With PBEsol, we obtain for the neutral point defect C_i in orthorhombic Co2PtNi (space group Pmmm) (32-atom cell) a largest shift of a host atom of 0.158 Å.